Formula  Case  Functional  Remark  Result
amorphous SiO2 surface bearing 4.1 OH groups per nm²  reaction Mo(CO)6 → Mo(CO)5* + CO at a full inhibitor layer of butyltrihydroxysilane (bound by Si(nBu)(OH)3 + H* → SiC4H11O2* + H2O; 2.8 per nm²), less one molecule per cell,, in-plane cell area 1.45 nm²  optB88-vdW//r²SCAN+rVV10  not checked against measurements; an unconfirmed saddle; one patch of a glass that a learned potential made; the slab has a lower form  transition-state energy (relative to the separated reactants) 0.28 eV; activation barrier (from the adsorbed state) 1.32 eV; shift of the transition-state energy by the inhibitor (inhibited less uninhibited surface, each at its best site) 0.13 eV
a-Si3N4 surface bearing 4.3 NH2 groups and 4.3 NH groups per nm²  reaction N-H* + Hf(NMe2)4 → N-Hf(NMe2)3* + HNMe2 (Hf(NMe2)4 = tetrakis(dimethylamido)hafnium) at a full inhibitor layer of butyltrihydroxysilane (bound by Si(nBu)(OH)3 + NH2* → SiC4H11O3* + NH3; 3.4 per nm²), less one molecule per cell,, in-plane cell area 1.16 nm²  r²SCAN+rVV10  not checked against measurements; an unconfirmed saddle; its edge-sharing tetrahedra may be unusually reactive; one patch of a glass that a learned potential made; the reference layer relaxed to a lower form; the slab has a lower form  transition-state energy (relative to the separated reactants) 0.13 eV; activation barrier (from the adsorbed state) 1.40 eV; shift of the transition-state energy by the inhibitor (inhibited less uninhibited surface, each at its best site) 1.04 eV
clean (0001) facet of Ru  reaction Hf(NMe2)4 → Hf(NMe2)3* + NMe2* (Hf(NMe2)4 = tetrakis(dimethylamido)hafnium) at a full inhibitor layer of ethanethiol (bound by EtSH → C2H5S* + ½ H2; 6.3 per nm²), less one molecule per cell,, in-plane cell area 1.57 nm²  optB88-vdW//r²SCAN+rVV10  not checked against measurements; a structure isn't fully relaxed; from a constrained structure, not a true saddle; the inhibitors move aside, over an unknown barrier  transition-state energy (relative to the separated reactants) 2.63 eV; activation barrier (from the adsorbed state) 3.45 eV; shift of the transition-state energy by the inhibitor (inhibited less uninhibited surface, each at its best site) 5.19 eV
clean (110) facet of W  reaction [CH3O3S]* + HfCl4 → Cl* + [CH3O3S]HfCl3* at a full inhibitor layer of methanesulfonic acid (bound by MeSO3H → CH3SO3* + ½ H2; 6.1 per nm²), in-plane cell area 1.48 nm²  rev-vdW-DF2//r²SCAN+rVV10  not checked against measurements  transition-state energy (relative to the separated reactants) 1.78 eV; activation barrier (from the adsorbed state) 2.71 eV
amorphous HfO2 surface bearing 6.7 OH groups per nm²  reaction O-H* + Hf(NMe2)4 → O-Hf(NMe2)3* + HNMe2 (Hf(NMe2)4 = tetrakis(dimethylamido)hafnium) at a full inhibitor layer of methoxytrimethylsilane (bound by SiMe3(OMe) + H* → SiC3H9* + CH4O; 2.5 per nm²), in-plane cell area 1.19 nm²  HSE06-D3(BJ)//r²SCAN+rVV10  not checked against measurements; a surface atom is drawn up, over an unknown barrier; one patch of a glass that a learned potential made; the top may be a constrained point on the way into the layer  transition-state energy (relative to the separated reactants) 0.68 eV; activation barrier (from the adsorbed state) 1.70 eV; shift of the transition-state energy by the inhibitor (inhibited less uninhibited surface, each at its best site) 2.73 eV